Calculated properties

| crystal | symmetry | functional | formation energy [eV/atom] | measured |
|---|---|---|---|---|
| Zr3Mn4Ge4 | Immm | r²SCAN | -0.6 | - |
| orthorhombic SrH2Cl4 | Fdd2 | r²SCAN | -1.5 | - |
| Ni3B | Pnma | r²SCAN | -0.2 | formation enthalpy -88.9 kJ/mol, or -0.23 eV/atom (orthorhombic, 298 K) |
| Sc3Te2Se2 | C2/m | r²SCAN | -1.7 | - |
| monoclinic Ba4P2O | P21/c | r²SCAN | -1.7 | - |
| orthorhombic PbSnS2 | Pmc21 | r2SCAN+rVV10 | -0.6 | - |
| rhombohedral ZnGaPS | R3m | optB86b-vdW | -0.6 | - |
| rhombohedral CdIn4As4Se | R3m | r²SCAN | -0.5 | - |